First-principles data

β-Si$_{3}$N$_{4}$(0001) (6.0 NH$_{2}$/nm², 6.0 NH/nm²), surface N atom (bonded to H and Si, and to Ta of the adsorbate; accepting an H bond from N, donating an H bond to N; 0.1 Å above the adsorbate-free surface's top heavy atom) beside the adsorbed product of the step N-H* + Ta(NtBu)(NEt2)3 → N-Ta(NtBu)(NEt2)2* + HNEt2, surface coverage 0.67 nm⁻²; HSE06 ΔSCF on r2SCAN+rVV10 geometries (remark: its lab check passed, but had no case like this; the product may have lower forms); N 1s BE (vs. E$_{vac}$ of the adsorbate-free surface, one-point calibration to experiment): 400.87 eV; XPS chemical shift of N 1s from the substrate component: 0.43 eV